Calculated properties

CoTi₃Zr₃SeS [P6̄, No. 174] by HSE06 hybrid DFT => volume 16.5 Å³ per atom
VMg₂O₃ [C2/m, No. 12] by DFT (PBEsol) => energy of formation -2.39 eV per atom
Al₃In₂AsP₄ [R3m, No. 160], +1.6% biaxial strain parallel to (0001) by r2SCAN meta-GGA => volume 23.5 Å³ per atom
Nb₂SSi [P6₃/mmc, No. 194] by DFT (PBEsol) => bulk modulus 177 GPa
RhPdNi2Si2 [P4mm], on the lattice of RhPdNi2Ge2 by DFT-LDA => density of states within about 0.2 eV of the Fermi level 0.364 states/eV per atom
Ni₁₀Pd₄CoFe [C2/m, No. 12] by DFT (PBEsol) => volume 11.7 Å³ per atom
Sn₆InCu [R3̄, No. 148], -1.2% axial strain in the [11̄00] direction by HSE06 hybrid DFT => density of states within about 0.2 eV of the Fermi level 0.500 states/eV per atom, energy relative to the unstrained cell 0.642 meV/atom, uniaxial stress, positive in tension -0.467 GPa
rock-salt ZnO [Fm3̄m, No. 225], -0.75% axial strain in the [001] direction by r2SCAN meta-GGA => energy relative to the unstrained cell 0.246 meV/atom, uniaxial stress, positive in tension -1.097 GPa